{"compound": "α-cristobalite SiO2(101) with 4.9 single silanols per nm²", "system": "band of the O-H stretch of hydrogen-bonded OH bonded to Ge (the higher in wavenumber of 2 such; one mode per cell) at the reacting site after the step Ge-O-H* + Hf(NMe2)4 → Ge-O-Hf(NMe2)3* + HNMe2 (earlier: GeCl4 binds at O-H and loses Cl as HCl, then H2O replaces the grafted group's Cl with OH, releasing HCl (three times)), 1.6 nm² cell", "method": "DFT (PBEsol)", "remark": "such values missed their lab check in r2SCAN+rVV10; the product may have lower forms", "harmonic wavenumber [cm-1]": 3088}
{"compound": "HfO2", "space_group": "#29", "system": "hydrogen in an interstitial position next to substitutional scandium on the hafnium site, in its lowest form at each charge", "method": "hybrid DFT (HSE06)", "remark": "not checked against measurements", "transition level above valence band (0/-2) [eV]": 4.29, "pressure coefficient of the transition level's height above the valence band (0/-2) [meV/GPa]": 9, "pressure coefficient of the transition level's depth below the conduction band (0/-2) [meV/GPa]": 0}